DFT results

With r2SCAN+rVV10, we obtain for the CaZn<sub>2</sub>As<sub>2</sub>(0001) [P-3m1]/MgB<sub>9</sub>N(10-11) [R-3m] interface a work per unit area to separate the interface into two free surfaces of 1.71 J/m2, a shortest distance across the interface of 1.96 Å and an interface dipole potential of -0.306 eV.
With r2SCAN+rVV10 with HSE06 band edges, we obtain for AuIn<sub>2</sub>(111)/ML WSSe (S side down) (remark: this method failed a lab check: a barrier's change between two contacts, against spectra) a barrier height Φ<sub>Bn</sub> of 0.407 eV and a barrier height Φ<sub>Bp</sub> of 1.52 eV.
Calculations on the ditantalum nitride (10-10) [P-31m]/tungsten(110) [Im-3m] interface with r2SCAN+rVV10 yield a work per unit area to separate the interface into two free surfaces of 4.51 J/m2, a shortest distance across the interface of 2.17 Å and a work function difference (Ta<sub>2</sub>N minus W) of -0.707 eV.
Calculations on the yttrium diboride (11-20) [P6/mmm]/tungsten mononitride (10-10) [P-6m2] interface, fit 4 with r2SCAN+rVV10 yield a work per unit area to separate the interface into two free surfaces of 1.95 J/m2, a shortest distance across the interface of 1.62 Å and a work function difference (YB<sub>2</sub> minus WN) of -2.03 eV.
With a dielectric-dependent hybrid+SOC, we obtain for the Ba<sub>x</sub>Pb<sub>1−x</sub>SnO<sub>3</sub> (x = 0.5)/Ca<sub>x</sub>Pb<sub>1−x</sub>SnO<sub>3</sub> (x = 0.5) heterojunction, (001) orientation, at the in-plane lattice constant of Ba<sub>0.5</sub>Ca<sub>0.5</sub>SnO<sub>3</sub> a ΔE<sub>v</sub> (Ba<sub>0.5</sub>Pb<sub>0.5</sub>SnO<sub>3</sub> relative to Ca<sub>0.5</sub>Pb<sub>0.5</sub>SnO<sub>3</sub>) of -0.696 eV, a theoretical band gap E<sub>g</sub> of Ba<sub>0.5</sub>Pb<sub>0.5</sub>SnO<sub>3</sub> of 3.12 eV and a theoretical band gap E<sub>g</sub> of Ca<sub>0.5</sub>Pb<sub>0.5</sub>SnO<sub>3</sub> of 3.28 eV.
With r2SCAN+rVV10, we obtain for the magnesium(10-10) [P6<sub>3</sub>/mmc]/strontium selenide (100) [Fm-3m] interface (remark: this method failed a lab check: work of separation) a work per unit area to separate the interface into two free surfaces of 0.498 J/m2.
With r2SCAN+rVV10 with HSE06 band edges, we obtain for potassium tetrachloropalladate(II) (100) [P4/mmm] on germanium(111) [Fd-3m] a ΔE<sub>v</sub> (K<sub>2</sub>PdCl<sub>4</sub> relative to Ge) of -2.09 eV and a ΔE<sub>c</sub> (K<sub>2</sub>PdCl<sub>4</sub> relative to Ge) of 0.287 eV.
With r2SCAN+rVV10, we obtain for the cobalt disilicide (111) [Fm-3m]/copper(II) sulfide (0001) [P6<sub>3</sub>/mmc] interface a work per unit area to separate the interface into two free surfaces of 2.06 J/m2, a shortest distance across the interface of 2.47 Å and a work function difference (CoSi<sub>2</sub> minus CuS) of 1.46 eV.